HSE06 gives K₂₄Ag₇GaF₄₈ in P1̄ a calculated bandgap energy of 2.78 eV.
r2SCANh predicts that TiSn₇O₁₆ in R3̄ has a calculated bandgap energy of 3.15 eV.
r²SCAN gives Cd₂SnAs₄ in Pnma a calculated bandgap energy of 0.43 eV.
HSEsol gives Ca7Ag16MgTe16 in P-3m1 a calculated bandgap energy of 1.22 eV.
HSE06 predicts that C4N5S3 in P21/c has a calculated bandgap energy of 0.58 eV.
HSE06 gives Sr₇Nb₆O₂₁ in R3̄ a calculated bandgap energy of 0.00 eV.
r²SCAN gives IrCu₄₇Sn₁₆ in Cm a calculated bandgap energy of 0.00 eV.
r2SCAN+rVV10 gives FeVTe₃ in P2₁/m a calculated bandgap energy of 0.00 eV.
HSEsol gives ordered Cs₂Hg₀.₈₇₅Cd₀.₁₂₅IBr₃ in Cm a calculated bandgap energy of 3.60 eV.
HSE06 predicts that ScWN3 in R3c has a calculated bandgap energy of 2.45 eV.
HSE06 gives Ca2ZnAsN in P4/mmm a calculated bandgap energy of 0.00 eV.
HSE06 predicts that Ti₁₅TcS₃₂ in Cm has a calculated bandgap energy of 0.46 eV.